Q: What does PW91 give for a (001) slab of rock-salt indium(II) telluride (12.6 Å film)?
A: The density of states within about 0.2 eV of the Fermi energy is 0.435 states/eV per atom.

Task: estimate the DFT (PBEsol) result for a (100) slab of CoCdAs (cobalt cadmium arsenide) (#129) (6.0 Å film).
Answer: density of states within about 0.2 eV of the Fermi energy 0.820 states/eV per atom and max. atomic spin moment ms 0.001 μB

Q: What does DFT (PBEsol) give for a (11-20) surface slab of molybdenum monophosphide (MoP) (about 10 Å thick, with C for the outermost P)?
A: The density of states within about 0.2 eV of the Fermi energy is 0.664 states/eV per atom.

Task: estimate the PBE+D3(BJ) result for 1T-titanium(IV) selenide.
Answer: density of states within about 0.2 eV of the Fermi energy 0.314 states/eV per atom and mean magnitude of the group velocity on the Fermi surface 4.193 10⁵ m/s